| compound | case | theory | remark | result |
|---|---|---|---|---|
| gaseous ZrF(OH)2 | name: fluorodihydroxozirconium | ωB97X-D3(BJ) | - | distance between Zr and F 1.932 Å; r(Zr-O) (center to ligand) 1.927 Å; angle F-Zr-O 119 degrees; O-Zr-O bond angle 122 degrees |
| non-crystalline Si3N4 functionalized with NH2 at 4.3 groups/nm² and NH at 4.3 groups/nm² | O atom (in C6MoO6; bonded to C; 2.2 Å above the adsorbate-free surface's top heavy atom; one of 4 alike) of reacted Mo(CO)6 (turned into C6H2MoNO6 (with NH2 from the slab, on Si)), coverage = 0.86/nm2 | HSE06 ΔSCF on r2SCAN+rVV10 geometries | its lab check passed, but had no case like this; one small patch, and a learned potential made the glass; the surface is metastable, as it has a lower form; other products may be lower | E_B(O 1s) (adsorbate-free surface E_vac = 0, calibrated to one experimental line) 537.28 eV |
| amorphous InGaZnO4 of low density (4.75 g/cm³) | O atom (bonded to 2 In and 2 Zn; 2.50 Å from the defect) at an O vacancy holding one H (charge +1; as H on metal; the missing O was bonded to 1 In and 3 Zn; nearest metals Zn at 1.9 Å, In at 1.9 Å, Zn at 2.0 Å, Zn at 3.1 Å and Zn at 3.2 Å) | r2SCAN | not checked against measurements; a learned potential made the glass; without the cell's charged background, about 0.2 eV higher per unit of positive charge; with the core hole its sign may differ | initial-state O 1s binding energy relative to the average for oxygen in the defect-free film 0.00 eV; initial-state O 1s core-level binding energy shift relative to the same atom in the defect-free structure 0.21 eV |
| reaction cyclo[CH(SiH2)CHCHCHCH]* → cyclo[CH(SiH)CHCHCHCH]* + H* on Si-terminated C49-TiSi2(021) (axes a < c < b) | - | harmonic transition-state theory on r2SCAN+rVV10//rev-vdW-DF2 | the same calculation in rev-vdW-DF2 missed its lab check on barriers; the saddle has no imaginary mode on a rigid slab; the surface itself rearranges; the barrier may be too low, as DFT didn't follow the whole path | log10 k_fwd (s⁻¹) at 200 °C 9.1; log10 k_fwd (s⁻¹) at 300 °C 9.8; log10 k_fwd (s⁻¹) at 400 °C 10.3; log10 of the backward rate constant in site⁻¹ s⁻¹ at 300 °C and unit coverages 3.9 |
| the gas-phase dissociative electron attachment e⁻ + RuH2(CO) → RuH(CO)⁻ + H | - | r2SCAN-D4//ωB97X-D3(BJ) | not checked against measurements; a ground state's spin is unsure | thermochemical threshold E_th(0 K) 2.24 eV |
| Ru(0001) with 1 ML of H in fcc sites | N atom (in C11H24N3Zr, which has no bond to the surface; bonded to H, 2 C and Zr) of reacted ZrCp(NMe2)3 (turned into C11H24N3Zr (with H from the slab, with no bond to the surface)), coverage = 0.99/nm2 | r2SCAN on r2SCAN+rVV10 geometries | other products may be lower | Bader atomic charge q(N) in the electronic ground state -1.23 e |
| a-TiO2 (4.1 OH/nm²) | reaction [C4H9S]* + Hf(NMe2)4 → NMe2* + [C4H9S]Hf(NMe2)3 (Hf(NMe2)4 = tetrakis(dimethylamido)hafnium) at a full inhibitor layer of butanethiol (bound by BuSH + OH* → C4H9S* + H2O; 2.7 per nm²), slab cell with a surface area of 1.46 nm² | optB88-vdW//r2SCAN+rVV10 | not checked against measurements; one patch of a glass that a learned potential made | reaction energy to the fully separated products, referenced to the separated reactants 0.24 eV |
| amorphous SiO2 with 4.1 OH per nm² | reaction [C4H12NSi]* + Mo(PhEt)2 → [C4H12NSi]Mo(PhEt)* + PhEt (Mo(PhEt)2 = bis(ethylbenzene)molybdenum) at a full inhibitor layer of bis(dimethylamino)dimethylsilane (bound by SiMe2(NMe2)2 + H* → SiC4H12N* + C2H7N; 2.1 per nm²), 1.45 nm² cell, gas at 10 Pa | transition-state theory on HSE06-D3(BJ)//r2SCAN+rVV10 | not checked against measurements; from a constrained structure, not a true saddle; one patch of a glass that a learned potential made; the slab has a lower form; with estimated vibrations | activation energy of the reaction from the adsorbed state, from the local Arrhenius slope at 250 °C 2.10 eV; lg(k/s⁻¹) for the reaction starting from the adsorbed state, 250 °C -7.5; log10 of the reaction probability per surface collision at 250 °C -19.8 |